Calculated properties

NaAgAu2O2 in Cmme, 1 + 1 superlattice / AM05 / formation enthalpy -0.32 eV per atom
Pb3CdTe2Se2 in Cm, 1 + 1 superlattice / HSE06@PBE / calculated E_gap 0.98 eV
ordered AlSe0.5S0.5, two-dimensional structure, two layers, parallel, Se over S / PBE+D3(BJ) (remark: doubtful) / CBM depth below vacuum 4.18 eV
monoclinic ordered In0.5Ga0.5AlO3 in Pm, no. 6, 2 + 2 superlattice / revPBE / volume 11.4 Å³/atom
rhombohedral BaCaNCl in R3m, no. 160 / r2SCAN+rVV10 / electron effective mass m* 0.64 m_0
monoclinic Ag2Cu2NiPdSn2 in Pm, no. 6, 2 + 2 superlattice / PBEsol / crystallographic density Dx 10.09 g/cm3 / mean NN distance 2.696 Å / lattice constant a 5.531 Å / lattice constant b 4.462 Å / c-axis length 9.940 Å / lattice parameter β (conventional cell) 90.66 degrees
trigonal YScIn in P3m1, no. 156, 2 + 2 superlattice / PBEsol (remark: doubtful) / average DOS within approximately ±0.4 eV of the Fermi level 1.118 states/eV per atom
tetragonal ordered In0.5Al0.25Ga0.25P in P-4m2, no. 115, 1 + 1 superlattice / GW (G0W0@PBE) / calculated E_gap 2.06 eV; vs lab value: In0.5Al0.25Ga0.25P (alloy, F-43m): band gap = 2.25 eV (disordered alloy, at direct-indirect crossover composition)
trigonal H2Cd2O2BrCl in P3m1, no. 156, 2 + 2 superlattice / PBEsol / formation enthalpy -1.11 eV per atom
monoclinic ZrTaGe2Si2 in P2, no. 3, 2 + 2 superlattice / PET-MAD-S 1.6 (machine-learned potential) / volume 16.2 Å³/atom
MoWSi4 in P4/mmm, 1 + 1 superlattice / LAK / average DOS within approximately ±0.4 eV of the Fermi level 0.085 states/eV per atom
monoclinic Ga6P5As in Cm, no. 8 / GFN1-xTB (tight binding) / shear sound speed (polycrystalline) 2.952 km/s / θD from the mean sound velocity 345.7 K
rhombohedral TaMoW6 in R-3m, no. 166, 2 + 2 superlattice / EAM (force field) / volume 16.1 Å³/atom
rhombohedral Ga2SbBi in R3m, no. 160 / PBE / average DOS within approximately ±0.4 eV of the Fermi level 0.068 states/eV per atom
rhombohedral CoNiSi2Ge2 in R-3m, no. 166, 2 + 2 superlattice / MACE-MPA-0 (machine-learned potential) / formation enthalpy -0.29 eV per atom
CdMg3Se2S2 in Pm, 2 + 2 superlattice / WC / calculated E_gap 2.03 eV